Simulation summary

V-In compound V₂In [I4/mmm, #139], uniaxial strain ε = +3% along [001] / DFT-PBEsol / atomic volume: 15.8 Å3/atom
Li3N [Pm-3m], +2% uniaxial strain along [001], other dimensions held / hybrid DFT (HSE06) / computed Eg (direct): 2.470 eV
YZnAsO [R3̄m, #166] / DFT (r2SCAN) (remark: doubtful) / CBM effective mass: 0.36 m_0
yttrium lutetium oxide (YLuO₄) [C2/m, #12] / DFT-PBEsol / isotropic shear modulus μ (Hill approximation): 66.84 GPa / Hill-averaged Young's modulus: 176.4 GPa / maximum phonon frequency at Γ (simulation cell): 903.6 cm^-1 / mixing enthalpy with respect to C2/m YO₂ and C2/m LuO₂: 1.917 meV atom⁻¹ / ν_VRH: 0.320 / longitudinal sound speed in the polycrystalline material: 5.850 km/s
Nb-Mo-Ir compound NbMo₅Ir₂ [P4̄m2, #115] / MS2 / electronic density of states near the Fermi level (within about 0.2 eV): 1.110 states/eV per atom
Zr-Ga-In-Al compound ZrGaInAl [Pmmm, #47] / PET-MAD-S 1.6 (machine-learned potential) (remark: doubtful: it relaxed to a cell whose proportions differ from the given one's by over 8%) / isotropic shear modulus μ (Hill approximation): 36.43 GPa / Hill-averaged Young's modulus: 95.66 GPa / ν_VRH: 0.313 / longitudinal sound speed in the polycrystalline material: 4.474 km/s / polycrystalline transverse sound velocity: 2.334 km/s / Debye temperature ΘD from the average sound velocity: 292.4 K
Zr-Mn-Co-Sn compound Zr₂MnCo₆Sn₃ [Immm, #71] / r2SCAN+rVV10 / electronic density of states near the Fermi level (within about 0.4 eV): 0.303 states/eV per atom / near-EF spin polarization: 60.13 % / largest local magnetic moment (spin contribution): 3.618 μ_B
MnZn2CoSe4 [P-42m], +1.5% uniaxial strain along [001] / DFT (r2SCAN) (remark: without LO-TO splitting) / top zone-centre optical mode: 254 cm^-1